Relaxed structures from a DFT study of interstitial C near the interface of SiO2 on the polar faces of 4H-SiC (model 3)

They can include metastable forms and reference structures, such as a clean host or a free molecule. Learned potentials proposed many of the starting structures, and made any amorphous part.

A periodic cell (C92H8O62Si119, charge +1, net moment 1 μB), relaxed in r2SCAN:
281
Lattice="11.0972 0 0 -0.4268 11.089 0 -0.2774 0.1456 26.3739" pbc="T T T"
C 4.125 4.502 0.596
C 3.269 7.492 0.573
C 0.035 0.061 0.736
C 8.028 0.795 0.658
C 5.027 1.534 0.684
C 1.956 2.193 0.738
C 10.125 3.02 0.717
C 7.135 3.771 0.668
C 1.15 5.229 0.73
C 6.308 6.716 0.747
C 5.505 9.652 0.661
C 9.294 5.973 0.788
C 0.327 8.181 0.778
C 8.505 8.994 0.811
C 2.412 10.418 0.829
Si 3.713 2.759 1.219
Si 2.863 5.747 1.247
Si 9.767 1.271 1.258
Si 6.735 2.035 1.293
Si 0.722 3.506 1.319
Si 8.845 4.249 1.311
Si 5.848 4.988 1.291
Si 8.025 7.212 1.327
Si 5.007 7.949 1.283
Si 4.186 10.892 1.264
Si -0.109 6.465 1.353
Si 2.024 8.665 1.356
Si 10.224 9.455 1.391
Si 7.168 10.193 1.355
Si 1.621 0.553 1.605
C 9.722 1.285 3.188
C 6.72 2.03 3.188
C 3.716 2.769 3.153
C 0.74 3.508 3.216
C 8.848 4.244 3.208
C 5.854 4.989 3.184
C 2.878 5.739 3.164
C -0.104 6.468 3.24
C 8.009 7.225 3.216
C 5.002 7.95 3.184
C 2.032 8.675 3.248
C 7.157 10.174 3.229
C 4.163 10.898 3.185
C 10.169 9.435 3.271
C 1.608 0.554 3.397
Si 6.293 0.308 3.834
Si 8.432 2.517 3.824
Si 5.43 3.264 3.805
Si 2.452 4.01 3.811
Si 10.558 4.745 3.845
Si 7.57 5.484 3.823
Si 4.577 6.224 3.814
Si 6.717 8.442 3.829
Si 3.736 9.179 3.842
Si 3.337 1.057 3.87
Si 0.303 1.802 3.889
Si 1.604 6.953 3.853
Si 9.718 7.706 3.862
Si 0.759 9.897 3.926
Si 8.871 10.663 3.857
C 6.291 0.305 5.733
C 8.426 2.521 5.729
C 5.433 3.265 5.713
C 2.454 4.01 5.723
C 10.563 4.748 5.745
C 7.569 5.484 5.726
C 4.579 6.227 5.718
C 6.715 8.439 5.726
C 3.731 9.186 5.743
C 3.32 1.056 5.764
C 0.31 1.798 5.774
C 1.602 6.962 5.753
C 9.709 7.706 5.758
C 0.748 9.916 5.803
C 8.858 10.659 5.756
Si 6.713 2.031 6.34
Si 8.855 4.25 6.346
Si 5.857 4.993 6.335
Si 5.01 7.95 6.345
Si 1.6 0.566 6.391
Si 9.704 1.296 6.373
Si 3.732 2.784 6.358
Si 0.748 3.522 6.368
Si 2.878 5.731 6.357
Si -0.108 6.475 6.369
Si 7.997 7.21 6.352
Si 2.027 8.686 6.383
Si 10.131 9.427 6.395
Si 7.146 10.159 6.357
Si 4.163 10.905 6.372
C 6.707 2.028 8.231
C 8.863 4.254 8.236
C 5.853 4.994 8.233
C 7.997 7.213 8.244
C 5.008 7.95 8.236
C 1.592 0.571 8.294
C 9.707 1.293 8.257
C 3.721 2.783 8.253
C 0.752 3.52 8.265
C 2.871 5.74 8.262
C -0.11 6.487 8.267
C 2.015 8.699 8.274
C 10.13 9.431 8.293
C 7.144 10.151 8.252
C 4.151 10.904 8.265
Si 7.148 3.759 8.83
Si 10.977 0.067 8.92
Si 7.997 0.792 8.851
Si 4.99 1.547 8.874
Si 2.028 2.296 8.919
Si 10.143 3.015 8.876
Si 4.146 4.497 8.873
Si 1.153 5.246 8.879
Si 9.277 5.987 8.868
Si 6.293 6.722 8.857
Si 3.302 7.482 8.861
Si 0.313 8.208 8.923
Si 8.428 8.924 8.908
Si 5.434 9.668 8.878
Si 2.443 10.421 8.904
C 7.99 0.78 10.724
C 7.153 3.758 10.699
C 6.293 6.72 10.748
C 10.968 0.071 10.837
C 4.974 1.549 10.773
C 2.032 2.301 10.847
C 10.157 3.007 10.771
C 4.127 4.511 10.796
C 1.14 5.256 10.791
C 9.283 5.99 10.76
C 3.293 7.511 10.753
C 8.433 8.91 10.83
C 5.427 9.656 10.778
C 2.433 10.429 10.808
C 0.312 8.22 10.855
Si 6.71 2.026 11.28
Si 8.875 4.25 11.314
Si 5.871 4.989 11.306
Si 2.853 5.801 11.266
Si 1.584 0.57 11.444
Si 9.655 1.301 11.411
Si -0.136 6.492 11.438
Si 7.992 7.168 11.437
Si 5.008 7.921 11.395
Si 7.14 10.151 11.377
Si 4.151 10.896 11.397
Si 3.736 2.789 11.497
Si 0.753 3.53 11.454
Si 2.022 8.724 11.458
Si 10.122 9.447 11.505
C 6.716 1.983 13.09
C 8.932 4.239 13.143
C 5.911 4.932 13.121
C 2.601 5.952 13.117
C 1.58 0.591 13.338
C 9.598 1.299 13.326
C 5 7.842 13.298
C 7.121 10.121 13.25
C 4.172 10.851 13.293
C 0.746 3.525 13.386
C -0.185 6.5 13.359
C 7.967 7.112 13.379
C 2.039 8.751 13.41
C 3.801 2.732 13.518
C 10.113 9.464 13.479
Si 6.306 0.329 13.774
Si 0.201 1.776 13.868
Si 8.29 2.634 13.853
Si 5.675 3.261 13.924
Si 10.517 4.754 13.927
Si 7.577 5.234 13.903
Si 6.716 8.391 13.861
Si 3.34 0.964 13.959
Si 4.912 6.111 14.043
Si 1.406 7.13 14.017
Si 9.626 7.702 14.026
Si 3.825 9.131 13.992
Si 8.749 10.678 14
C 3.213 5.313 14.115
Si 0.753 10.001 14.066
Si 2.368 3.664 14.353
C 7.2 3.698 15.123
O 6.41 0.581 15.387
O -0.031 1.729 15.476
H 9.642 7.657 15.507
O 6.694 8.413 15.486
O 3.335 0.792 15.586
O 10.273 4.819 15.558
O 5.41 6.038 15.59
O 1.53 7.161 15.643
O 4.172 9.112 15.629
O 8.425 10.73 15.631
O 0.986 10.136 15.713
O 1.981 3.315 15.908
H 7.228 3.69 16.209
Si 5.531 8.833 16.539
Si 7.086 11.167 16.464
Si 1.926 11.124 16.633
Si 0.826 2.397 16.661
O 3.296 5.948 17.116
Si 4.881 6.136 17.116
Si 10.561 4.788 17.152
Si 1.871 6.669 17.165
O 6.253 10.052 17.317
O 1.497 1.17 17.44
O 7.901 1.268 17.463
O 0.804 5.561 17.546
O -0.192 3.255 17.569
O 5.253 7.639 17.595
O 2.781 10.445 17.805
O 5.52 4.953 17.967
O 9.412 5.523 18.015
O 1.846 7.731 18.377
Si 7.614 1.685 18.983
O 7.054 3.198 19.054
Si 5.743 4.104 19.321
O 10.55 7.607 19.421
Si 2.634 10.478 19.425
Si 9.659 6.24 19.472
O 6.546 0.685 19.696
O 4.483 3.155 19.679
Si 0.963 8.147 19.698
O 9.014 1.613 19.791
O 1.212 9.756 19.798
O 3.882 9.57 19.924
O 3.103 0.894 20.041
O 8.197 6.617 20.017
O 10.447 5.133 20.369
O 6.018 5.166 20.502
O 5.923 7.834 20.507
Si 3.859 2.131 20.787
Si 6.815 6.532 20.845
O 1.425 7.554 21.137
Si 4.826 8.894 21.052
Si 6.304 0.573 21.312
Si 9.068 1.686 21.402
O 5.033 1.487 21.698
O 2.917 2.983 21.776
Si 10.378 4.475 21.847
O 5.631 10.123 21.753
O 9.418 3.182 21.861
O 10.143 0.648 21.998
O 7.62 1.224 21.991
O 3.863 8.078 22.05
O 2.834 5.644 22.096
Si 2.514 7.224 22.293
O 7.173 6.451 22.419
O 0.714 4.111 22.464
Si 2.317 4.208 22.64
O 9.691 5.575 22.791
O 8.745 9.629 23.252
Si 9.509 11.05 23.44
Si 8.313 6.012 23.467
O 2.031 7.577 23.836
O -0.119 11.011 24.108
O 2.729 4.159 24.22
O 8.715 7.287 24.357
Si 8.071 8.741 24.426
O 9.038 0.835 24.453
O 7.815 4.902 24.501
O 6.463 8.606 24.522
O 5.306 4.158 24.596
O 5.971 11.098 24.647
O 7.142 2.43 24.655
O 3.968 9.11 24.668
O 4.083 6.406 24.75
Si 3.172 7.732 25.036
Si 3.934 4.823 25.104
Si 7.599 0.992 25.176
Si 6.778 3.883 25.188
Si 5.393 9.671 25.177
Si 0.824 0.396 25.552
O 1.361 1.972 25.692
O 8.534 9.467 25.788
O 1.748 10.553 25.778
H 4.756 1.663 25.959
H 9.878 3.192 25.992
H 0.817 5.37 26.005
H 6.049 6.858 26.025
H 9.055 6.13 26.075
H 0.047 8.337 26.053

A periodic cell (C92H8O62Si119, charge +1, net moment 1 μB), relaxed in r2SCAN:
281
Lattice="11.0972 0 0 -0.4268 11.089 0 -0.2774 0.1456 26.3739" pbc="T T T"
C 4.126 4.498 0.591
C 3.279 7.488 0.589
C 0.039 0.057 0.732
C 8.032 0.792 0.656
C 5.029 1.528 0.682
C 1.959 2.188 0.735
C 10.129 3.017 0.71
C 7.135 3.765 0.669
C 1.156 5.226 0.727
C 6.312 6.712 0.745
C 5.51 9.648 0.663
C 9.298 5.971 0.78
C 0.334 8.177 0.774
C 8.509 8.988 0.805
C 2.417 10.414 0.829
Si 3.716 2.755 1.216
Si 2.867 5.741 1.25
Si 9.772 1.267 1.253
Si 6.736 2.029 1.292
Si 0.726 3.502 1.314
Si 8.849 4.246 1.304
Si 5.85 4.984 1.288
Si -0.104 6.461 1.348
Si 8.029 7.209 1.324
Si 5.015 7.945 1.289
Si 4.19 10.888 1.264
Si 2.029 8.662 1.359
Si 10.229 9.451 1.386
Si 7.173 10.189 1.352
Si 1.625 0.549 1.603
C 9.727 1.281 3.182
C 6.723 2.025 3.184
C 3.72 2.765 3.15
C 0.745 3.503 3.212
C 8.852 4.241 3.2
C 5.855 4.985 3.18
C 2.882 5.733 3.165
C -0.099 6.464 3.235
C 8.013 7.222 3.213
C 5.007 7.946 3.185
C 2.036 8.671 3.248
C 7.162 10.169 3.225
C 4.166 10.893 3.183
C 10.174 9.431 3.267
C 1.612 0.549 3.395
Si 6.297 0.303 3.83
Si 8.435 2.512 3.814
Si 5.433 3.26 3.801
Si 2.456 4.005 3.809
Si 10.563 4.74 3.838
Si 7.572 5.48 3.815
Si 4.581 6.22 3.814
Si 6.719 8.439 3.827
Si 3.74 9.175 3.841
Si 3.341 1.053 3.867
Si 0.308 1.798 3.886
Si 1.608 6.948 3.851
Si 9.723 7.701 3.856
Si 0.764 9.892 3.925
Si 8.875 10.659 3.85
C 6.293 0.301 5.729
C 8.43 2.513 5.715
C 5.437 3.261 5.707
C 2.457 4.006 5.72
C 10.567 4.744 5.738
C 7.57 5.481 5.716
C 4.581 6.222 5.717
C 1.607 6.956 5.75
C 6.712 8.438 5.723
C 3.735 9.181 5.74
C 8.861 10.655 5.747
C 3.324 1.052 5.76
C 0.315 1.793 5.772
C 9.713 7.702 5.752
C 0.756 9.908 5.802
Si 6.718 2.028 6.333
Si 8.855 4.242 6.326
Si 5.859 4.988 6.332
Si 7.995 7.211 6.335
Si 1.607 0.559 6.388
Si 9.706 1.291 6.364
Si 3.736 2.78 6.354
Si 0.752 3.519 6.366
Si 2.882 5.726 6.357
Si -0.102 6.47 6.362
Si 5.006 7.944 6.352
Si 2.039 8.677 6.385
Si 10.135 9.425 6.384
Si 7.149 10.157 6.351
Si 4.165 10.9 6.368
C 9.709 1.29 8.248
C 6.715 2.025 8.224
C 3.727 2.781 8.245
C 8.858 4.244 8.208
C 5.853 4.991 8.228
C 7.992 7.218 8.219
C 4.997 7.942 8.248
C 7.147 10.151 8.246
C 1.6 0.56 8.29
C 0.754 3.517 8.265
C 2.875 5.731 8.259
C -0.104 6.481 8.265
C 2.033 8.684 8.278
C 10.133 9.435 8.28
C 4.154 10.898 8.259
Si 7.148 3.758 8.823
Si 9.258 5.978 8.811
Si 6.291 6.721 8.846
Si 10.982 0.072 8.912
Si 8.002 0.79 8.851
Si 4.998 1.544 8.858
Si 2.036 2.288 8.908
Si 10.138 3.012 8.859
Si 4.144 4.497 8.882
Si 1.176 5.239 8.887
Si 3.296 7.447 8.909
Si 0.325 8.221 8.893
Si 8.432 8.926 8.892
Si 5.437 9.664 8.872
Si 2.45 10.406 8.909
C 8 0.78 10.733
C 4.989 1.544 10.746
C 7.156 3.762 10.697
C 9.241 5.981 10.68
C 6.292 6.727 10.731
C 10.977 0.085 10.832
C 2.039 2.295 10.825
C 10.14 3.005 10.75
C 4.128 4.504 10.789
C 1.153 5.25 10.814
C 3.283 7.443 10.834
C 0.323 8.239 10.816
C 8.443 8.919 10.818
C 5.434 9.657 10.764
C 2.444 10.402 10.819
Si -0.177 6.491 11.226
Si 6.716 2.03 11.275
Si 8.875 4.256 11.305
Si 5.867 4.995 11.297
Si 1.603 0.564 11.437
Si 9.663 1.309 11.426
Si 0.727 3.512 11.413
Si 7.99 7.177 11.394
Si 5.008 7.929 11.386
Si 7.143 10.152 11.379
Si 4.166 10.902 11.377
Si 3.758 2.785 11.459
Si 2.856 5.727 11.487
Si 2.034 8.687 11.501
Si 10.135 9.465 11.481
C -0.315 6.715 13.044
C 6.725 2.015 13.087
C 8.948 4.292 13.145
C 5.885 4.995 13.117
C 1.619 0.578 13.328
C 0.748 3.467 13.299
C 7.991 7.135 13.334
C 5.018 7.892 13.271
C 7.136 10.131 13.263
C 4.201 10.909 13.257
C 9.622 1.336 13.373
C 3.81 2.784 13.442
C 2.903 5.683 13.471
C 2.086 8.723 13.474
C 10.145 9.541 13.464
Si 6.327 0.357 13.777
Si 6.714 8.381 13.847
Si 3.373 1.028 13.918
Si 0.269 1.765 13.88
Si 8.28 2.674 13.864
Si 5.657 3.31 13.889
Si 7.554 5.277 13.895
Si 4.682 6.135 13.884
Si 9.587 7.852 13.983
Si 3.884 9.212 13.966
Si 8.76 10.715 14.002
Si 2.429 3.906 14.052
Si 10.531 4.533 14.063
C 0.335 6.189 14.082
Si 0.814 10.004 14.089
Si 1.948 7.075 14.337
C 7.163 3.738 15.108
O 6.462 0.576 15.393
H 9.731 7.63 15.44
O 3.433 0.818 15.537
O 0.154 1.9 15.501
O 4.863 5.889 15.497
O 6.711 8.223 15.472
O 10.042 4.524 15.637
O 4.304 9.25 15.573
O 8.463 10.685 15.635
O 2.127 3.633 15.68
O 0.999 10.244 15.732
O 2.317 7.405 15.889
H 7.185 3.722 16.192
Si 5.56 8.746 16.5
Si 7.115 11.111 16.466
Si 2.428 0.135 16.608
Si 1.121 2.653 16.566
Si 10.589 4.868 17.131
O 0.592 6.023 17.059
Si 4.729 5.997 17.103
Si 1.995 6.717 17.332
O 6.332 9.937 17.284
O 1.776 1.426 17.365
O 7.921 1.206 17.472
O 5.144 7.53 17.483
O 0.248 3.52 17.618
O 3.22 5.706 17.602
O 5.618 4.871 17.819
O 2.74 10.456 17.805
O 9.45 5.474 18.09
O 1.888 7.652 18.628
Si 7.626 1.644 18.981
O 7.078 3.161 19.049
Si 5.762 4.08 19.228
Si 2.611 10.494 19.427
Si 9.655 6.251 19.52
O 10.516 7.637 19.46
O 4.493 3.141 19.593
O 6.554 0.646 19.69
O 9.027 1.578 19.788
Si 0.91 8.187 19.817
O 1.181 9.793 19.82
O 3.858 9.579 19.921
O 3.094 0.909 20.039
O 8.18 6.623 20.029
O 5.98 5.181 20.388
O 10.48 5.173 20.416
O 5.886 7.832 20.541
Si 3.868 2.161 20.74
Si 6.779 6.516 20.826
Si 4.782 8.9 21.065
Si 6.293 0.571 21.305
O 1.283 7.658 21.3
Si 9.067 1.675 21.397
O 5.043 1.526 21.659
O 2.947 3.048 21.721
O 9.4 3.183 21.831
O 5.584 10.133 21.767
Si 10.379 4.461 21.867
O 10.152 0.656 22.007
O 7.62 1.205 21.984
O 2.747 5.69 22.1
O 3.795 8.104 22.058
O 7.136 6.361 22.397
Si 2.447 7.265 22.354
O 0.705 4.057 22.482
Si 2.308 4.222 22.626
O 9.685 5.546 22.82
O 8.741 9.635 23.246
Si 9.511 11.05 23.443
Si 8.29 5.987 23.457
O 2.006 7.587 23.91
O -0.117 11.002 24.109
O 2.74 4.162 24.2
O 8.687 7.282 24.317
Si 8.063 8.741 24.414
O 9.042 0.834 24.458
O 7.81 4.899 24.52
O 6.456 8.609 24.513
O 5.305 4.153 24.594
O 5.971 11.097 24.65
O 7.141 2.426 24.652
O 3.965 9.109 24.681
O 4.084 6.408 24.752
Si 3.934 4.823 25.098
Si 3.179 7.732 25.069
Si 7.6 0.99 25.176
Si 6.773 3.875 25.192
Si 5.393 9.672 25.18
Si 0.83 0.391 25.551
O 1.366 1.967 25.688
O 8.538 9.45 25.78
O 1.753 10.549 25.778
H 4.758 1.656 25.956
H 9.884 3.189 25.986
H 0.826 5.367 26.002
H 6.051 6.856 26.024
H 0.059 8.334 26.05
H 9.058 6.132 26.066

A periodic cell (C92H8O62Si119, net moment 2 μB), relaxed in r2SCAN:
281
Lattice="11.0972 0 0 -0.4268 11.089 0 -0.2774 0.1456 26.3739" pbc="T T T"
C 4.12 4.491 0.585
C 3.27 7.481 0.579
C 0.035 0.048 0.736
C 8.029 0.783 0.662
C 5.028 1.521 0.687
C 1.957 2.179 0.739
C 10.127 3.007 0.717
C 7.135 3.76 0.666
C 1.152 5.216 0.732
C 6.31 6.705 0.746
C 5.506 9.64 0.666
C 9.296 5.963 0.782
C 0.33 8.169 0.78
C 8.507 8.979 0.811
C 2.413 10.406 0.829
Si 3.714 2.747 1.22
Si 9.769 1.259 1.264
Si 6.736 2.023 1.299
Si 0.724 3.493 1.324
Si 8.848 4.238 1.312
Si 5.848 4.977 1.29
Si 2.864 5.734 1.251
Si 8.027 7.199 1.333
Si 5.01 7.936 1.29
Si 4.187 10.88 1.271
Si -0.107 6.452 1.356
Si 2.026 8.654 1.364
Si 10.226 9.442 1.396
Si 7.171 10.18 1.361
Si 1.623 0.539 1.608
C 9.728 1.271 3.191
C 6.727 2.017 3.189
C 3.722 2.756 3.151
C 0.746 3.493 3.217
C 8.854 4.231 3.205
C 5.859 4.975 3.182
C 2.885 5.724 3.165
C -0.098 6.454 3.24
C 8.015 7.212 3.219
C 5.009 7.936 3.188
C 7.164 10.159 3.233
C 4.169 10.883 3.188
C 2.039 8.661 3.25
C 10.175 9.421 3.273
C 1.613 0.538 3.398
Si 6.3 0.294 3.841
Si 8.439 2.504 3.829
Si 5.437 3.25 3.809
Si 2.459 3.995 3.815
Si 7.577 5.47 3.827
Si 4.584 6.21 3.821
Si 6.723 8.427 3.841
Si 3.344 1.042 3.874
Si 0.31 1.787 3.897
Si 10.565 4.731 3.85
Si 1.61 6.938 3.86
Si 9.725 7.691 3.87
Si 3.743 9.163 3.851
Si 0.766 9.88 3.935
Si 8.879 10.648 3.867
C 6.302 0.29 5.736
C 8.439 2.506 5.73
C 5.445 3.25 5.71
C 2.464 3.993 5.72
C 10.574 4.733 5.745
C 7.582 5.469 5.725
C 4.591 6.211 5.72
C 6.725 8.424 5.737
C 3.741 9.167 5.748
C 3.33 1.038 5.76
C 0.322 1.78 5.777
C 1.613 6.945 5.753
C 9.721 7.689 5.761
C 0.761 9.894 5.808
C 8.87 10.643 5.761
Si 6.726 2.018 6.348
Si 5.872 4.978 6.342
Si 1.612 0.544 6.397
Si 9.715 1.281 6.383
Si 3.744 2.766 6.358
Si 0.76 3.507 6.375
Si 8.868 4.237 6.355
Si 2.89 5.714 6.364
Si -0.094 6.458 6.381
Si 8.01 7.194 6.364
Si 5.018 7.932 6.366
Si 2.042 8.663 6.402
Si 10.144 9.409 6.408
Si 7.157 10.145 6.371
Si 4.172 10.888 6.378
C 6.726 2.016 8.232
C 3.738 2.762 8.239
C 8.879 4.241 8.241
C 5.873 4.979 8.228
C 8.017 7.196 8.25
C 1.606 0.543 8.29
C 9.72 1.278 8.263
C 0.767 3.506 8.262
C 2.889 5.717 8.253
C -0.087 6.467 8.272
C 5.016 7.931 8.256
C 2.037 8.668 8.292
C 10.146 9.412 8.3
C 7.158 10.139 8.262
C 4.163 10.885 8.261
Si 7.165 3.748 8.842
Si 10.99 0.05 8.929
Si 8.011 0.782 8.872
Si 5.009 1.528 8.868
Si 2.041 2.272 8.905
Si 10.159 3.001 8.884
Si 4.163 4.48 8.87
Si 1.185 5.23 8.901
Si 9.303 5.972 8.884
Si 6.311 6.707 8.867
Si 3.312 7.433 8.909
Si 0.332 8.187 8.942
Si 8.442 8.911 8.92
Si 5.444 9.658 8.891
Si 2.46 10.394 8.919
C 7.178 3.753 10.712
C 6.318 6.712 10.747
C 8.006 0.778 10.751
C 4.999 1.528 10.751
C 2.045 2.27 10.803
C 10.174 2.995 10.775
C 4.16 4.476 10.754
C 1.186 5.235 10.798
C 9.321 5.978 10.773
C 3.308 7.428 10.812
C 8.446 8.903 10.833
C 5.435 9.66 10.784
C 2.452 10.395 10.821
C 10.551 11.145 10.838
C 0.337 8.198 10.865
Si 6.716 2.026 11.302
Si 8.901 4.243 11.336
Si 5.88 4.978 11.309
Si 1.597 0.548 11.439
Si 9.679 1.298 11.439
Si 3.753 2.767 11.433
Si 0.782 3.513 11.426
Si 2.891 5.692 11.433
Si 8.023 7.156 11.439
Si 5.023 7.922 11.386
Si 7.151 10.146 11.396
Si 4.157 10.903 11.418
Si -0.08 6.464 11.466
Si 2.055 8.672 11.49
Si 10.142 9.426 11.507
C 6.684 2.022 13.119
C 5.88 4.992 13.129
C 8.969 4.249 13.167
C 1.578 0.554 13.326
C 0.922 3.556 13.344
C 5.015 7.893 13.26
C 7.132 10.133 13.273
C 4.149 10.932 13.328
C 9.643 1.334 13.367
C 3.664 2.86 13.379
C 2.878 5.553 13.358
C -0.058 6.473 13.388
C 8.025 7.113 13.368
C 2.091 8.661 13.427
C 10.139 9.444 13.461
Si 6.303 0.356 13.795
C 2.5 3.961 13.763
Si 4.637 6.133 13.839
Si 6.737 8.363 13.849
Si 0.3 1.824 13.88
Si 8.28 2.666 13.877
Si 5.592 3.334 13.932
Si 10.61 4.743 13.935
Si 7.566 5.267 13.892
Si 3.268 1.075 13.96
Si 9.715 7.672 14.016
Si 3.84 9.171 13.976
Si 0.792 9.929 14.033
Si 8.789 10.679 13.999
Si 1.652 6.913 14.05
C 7.173 3.752 15.125
O 6.438 0.575 15.413
O 0.077 1.882 15.486
O 4.864 6.068 15.472
H 9.702 7.641 15.499
O 6.704 8.289 15.477
O 3.133 0.928 15.608
Si 2.657 4.18 15.649
O 10.298 4.775 15.57
O 4.221 9.163 15.609
O 8.467 10.703 15.636
O 1.67 7.163 15.707
O 0.972 10.07 15.682
H 7.191 3.748 16.211
Si 5.552 8.788 16.503
Si 7.122 11.129 16.459
Si 1.792 11.118 16.627
O 1.993 3.189 16.748
Si 0.65 2.299 16.922
Si 4.757 6.112 17.078
Si 10.463 4.775 17.177
Si 1.804 6.654 17.243
O 6.312 9.983 17.294
O 1.153 0.901 17.54
O 7.941 1.226 17.465
O 3.217 5.902 17.506
O 5.231 7.589 17.543
O 0.689 5.575 17.613
O 10.64 3.222 17.668
O 5.555 4.916 17.791
O 2.741 10.502 17.774
O 9.318 5.584 17.995
O 1.738 7.781 18.398
Si 7.624 1.692 18.958
O 7.062 3.208 18.999
Si 5.74 4.119 19.188
Si 2.593 10.524 19.391
Si 9.595 6.292 19.45
O 10.471 7.669 19.453
O 4.481 3.174 19.571
O 6.544 0.707 19.676
Si 0.889 8.207 19.722
O 9.008 1.623 19.794
O 1.181 9.809 19.819
O 3.851 9.621 19.891
O 3.075 0.945 20.004
O 8.145 6.68 20.021
O 10.382 5.166 20.333
O 5.961 5.212 20.357
O 5.861 7.865 20.537
Si 3.852 2.19 20.71
Si 6.75 6.547 20.81
Si 4.77 8.95 21.04
O 1.338 7.609 21.171
Si 6.28 0.618 21.286
Si 9.054 1.697 21.402
O 5.02 1.56 21.641
O 2.92 3.069 21.691
O 5.58 10.178 21.74
Si 10.356 4.505 21.809
O 9.425 3.19 21.853
O 10.122 0.652 22.004
O 7.598 1.25 21.985
O 3.783 8.171 22.045
O 2.818 5.715 22.079
Si 2.46 7.285 22.296
O 0.708 4.168 22.41
O 7.096 6.371 22.386
Si 2.312 4.264 22.591
O 9.652 5.585 22.761
O 8.735 9.628 23.251
Si 8.262 5.991 23.431
Si 9.497 11.048 23.443
O 2.004 7.594 23.858
O -0.129 11.009 24.108
O 2.728 4.176 24.171
O 8.659 7.272 24.314
Si 8.051 8.735 24.417
O 9.026 0.828 24.459
O 7.804 4.884 24.488
O 6.444 8.611 24.51
O 5.298 4.154 24.591
O 7.128 2.419 24.657
O 4.07 6.407 24.744
O 3.954 9.11 24.68
O 5.958 11.096 24.656
Si 3.161 7.731 25.046
Si 3.922 4.821 25.088
Si 7.589 0.984 25.185
Si 6.768 3.873 25.188
Si 5.381 9.669 25.185
Si 0.821 0.386 25.555
O 1.361 1.961 25.691
O 8.532 9.438 25.784
O 1.745 10.543 25.778
H 4.76 1.648 25.961
H 9.882 3.176 25.993
H 0.819 5.356 26.006
H 6.051 6.851 26.025
H 9.054 6.122 26.068
H 0.052 8.327 26.056
